Task: estimate the r2SCANh result for Rb2KNaPt2C4 (Cm).
Answer: energy of mixing from RbKPtC2 and RbNaPtC2 in the P3m1 structure -0.705 meV/atom